Simulation summary

With GW (G0W0 from HSE06), we obtain for Ga2AlPAs2 in Imm2, orthorhombic a calculated band gap of 2.28 eV.

Calculations on LaTaN2O in Fmmm, orthorhombic (initial structure: Fmmm) with r2SCAN yield an onset of strong absorption (10 per μm) of 1.827 eV, a reflectance at 589 nm of 30.92 %, a refractive index at 589 nm of 3.339, an extinction coefficient at 589 nm of 0.713, a refractive index at 193 nm of 2.228 and an extinction coefficient at 193 nm of 1.079.